Computed values

With DFT-PBEsol, we obtain for YLuSi2O7 (C2) a ΔEf of -3.3 eV/atom.
With DFT-r2SCAN, we obtain for wurtz-stannite MgCu2SiSe4 (+2.25% shear deformation between [010] and [100]) an energy relative to the unstrained structure of 0.838 meV/atom and a shear stress of 0.545 GPa.
With DFT-HSE06, we obtain for CdZrF6 (Fm-3m) a calculated smallest direct gap of 8.609 eV.
With DFT-r2SCAN, we obtain for NaLiCuPS4 (I-4) (+0.8% biaxial strain parallel to (001)) an atomic volume of 20 A^3/atom.
Calculations on HfNb2N (P4/nmm) (+2% biaxial strain parallel to (001)) with DFT-r2SCAN yield an atomic volume of 15 A^3/atom.
Calculations on Y3GaAl2N6 (P3m1) with SCAN+rVV10 yield an effective mass of electrons of 0.27 m₀.
Calculations on Ni2InSn (Cmcm) with DFT-r2SCAN yield an atomic volume of 15 A^3/atom.
Calculations on FeTe5 (C2/m) with DFT-HSE06 (remark: doubtful) yield a density of electronic states g(E) within roughly 0.4 eV on either side of the Fermi level of 0.296 states/eV per atom and a highest spin magnetic moment among all atomic sites of 3.492 Bohr magnetons.